Task: estimate the r2SCAN result for Fe5CoNi [Cm] (-4.5% biaxial strain in the (100) plane, other dimensions held).
Answer: magnetic moment per atom 2.31 μB per atom

Task: estimate the HISS result for Mn₃Al₂B₂ [Cmmm] (ferromagnetic (001) sheets with alternating magnetization).
Answer: magnetic moment per atom 0.00 μB per atom

Task: estimate the r2SCAN+SOC result for YFe₂Ge₂ [I4/mmm].
Answer: magnetic moment per atom 1.05 μB per atom

Task: estimate the PBEsol result for U₂Pt₂Sn [P4/mbm] (+3% shear, axes [100] and [001]).
Answer: magnetic moment per atom 0.73 μB per atom

Task: estimate the HSE06 result for Fe₂InSi [P4/mmm] (remark: doubtful: the cell isn't fully relaxed).
Answer: magnetic moment per atom 1.23 μB per atom

Q: What does rSCAN give for CoCu [P3̄m1]?
A: The magnetic moment per atom is 0.90 μB per atom.

Q: What does r2SCAN give for Mn2Co2Al7 [C2/m] (+2% biaxial strain in the (001) plane)?
A: The magnetic moment per atom is 0.61 μB per atom.

Q: What does PBEsol give for FeIr₇ [Fm3̄m]?
A: The magnetic moment per atom is 0.00 μB per atom.

Q: What does r2SCAN give for Re2Sn2S7Se [P3m1]?
A: The magnetic moment per atom is 0.44 μB per atom.

Task: estimate the r2SCAN result for TiVAl [I4mm].
Answer: magnetic moment per atom 0.60 μB per atom

Q: What does HSE06 give for Fe5Ir4 [I4/mmm] (remark: not the ground state)?
A: The magnetic moment per atom is 1.78 μB per atom.

Task: estimate the PBEsol result for Rh₃Co₄Pt [Pmm2].
Answer: magnetic moment per atom 1.11 μB per atom

Task: estimate the LDA (VWN) result for TiCo [Pm3̄m] (+2% equibiaxial strain in (110), other strain components zero).
Answer: magnetic moment per atom 0.12 μB per atom

Task: estimate the HSE06 result for BaCeCo₂O₆ [P4/mmm] (P = 4 GPa) (remark: doubtful).
Answer: magnetic moment per atom 0.00 μB per atom

Task: estimate the SOGGA result for Fe₁₂GaGe₃ [Imm2] (ferromagnetic (010) sheets with alternating magnetization).
Answer: magnetic moment per atom 0.00 μB per atom

Task: estimate the PBEsol result for MnCu₃Zn₄ [P4/mmm].
Answer: magnetic moment per atom 0.33 μB per atom

Task: estimate the PBEsol result for MoMnNi2 [I4/mmm].
Answer: magnetic moment per atom 0.49 μB per atom

Q: What does PBEsol give for KSmSe₂ [R3̄m] (+2% [112̄0] uniaxial strain, lateral dimensions fixed)?
A: The magnetic moment per atom is 1.25 μB per atom.

Task: estimate the v2-sregTM result for FeRhPd₂ [P4/mmm] (keeping the FeRhNi₂ lattice).
Answer: magnetic moment per atom 1.07 μB per atom

Task: estimate the r2SCAN result for Co₆Fe₃Al₂In [Immm] (-2.25% [100] uniaxial strain, lateral dimensions fixed).
Answer: magnetic moment per atom 1.28 μB per atom

Q: What does r2SCANh give for NiC2O4 [P21/c]?
A: The magnetic moment per atom is 0.00 μB per atom.

Task: estimate the WC result for NiMoO₃ [R3̄].
Answer: magnetic moment per atom 0.21 μB per atom

Q: What does LDA+SOC give for Co4NiCu3 [R-3m]?
A: The magnetic moment per atom is 0.78 μB per atom.

Q: What does PBEsol+D3(BJ)-ATM give for CsUZrTe₅ [Pmma] (+2.25% shear, axes [001] and [010]) (remark: doubtful)?
A: The magnetic moment per atom is 0.21 μB per atom.